Computed values

We ran HISS on orthorhombic Ga6PSb5 (Pmm2, orthorhombic) and found that its calculated Eg (direct) is 0.995 eV.

When cubic Au3NbTe4 (P-43m, cubic) is calculated with r2SCAN50, the calculated Eg (direct) is 3.662 eV.

We ran r2SCAN+SOC on hexagonal FrInTe2 (P6_3/mmc, hexagonal) and found that its calculated Eg (direct) is 0.811 eV.

We ran B3LYP on tetragonal KRbRuO2Cl4 (I-4m2, tetragonal) and found that its calculated Eg (direct) is 3.438 eV.

We ran HSE06 hybrid DFT on Pb3CdSnS5 (R3m) and found that its calculated Eg (direct) is 0.769 eV.

We ran DFT-LDA on rhombohedral Pb3Nb2O8 (R-3m, rhombohedral) and found that its calculated Eg (direct) is 3.137 eV.

We ran HSE06 hybrid DFT on rhombohedral ordered K0.2Na0.8F (R-3m, rhombohedral) and found that its calculated Eg (direct) is 8.277 eV.

We ran r2SCAN+D3(BJ) on γ′-GaSe (-4.5% (0001) biaxial strain, out-of-plane dimension fixed) and found that its calculated Eg (direct) is 2.363 eV. Measurements on unstrained GaSe (hexagonal layered) find a smallest direct gap of 2.2 eV.